| Compound | Case | Functional | Remark | Quadrupole coupling C_Q of ¹⁷O [MHz] |
|---|---|---|---|---|
| amorphous InGaZnO4 of low density (4.75 g/cm³) | O atom (bonded to 3 In at 2.04 to 2.13 Å), defect-free, quenched sample 1 | HSE06 on r2SCAN geometries | such values missed their lab check; a learned potential made the glass | 5.87 |